Q: What does SevenNet-l3i5 (machine-learned potential) give for a nanosheet of BiSbTe$_{2}$Se?
A: The enthalpy of mixing from the two-dimensional end members Bi$_{2}$Te$_{2}$Se and Sb$_{2}$Te$_{2}$Se of the same structure type is 0.190 meV/atom.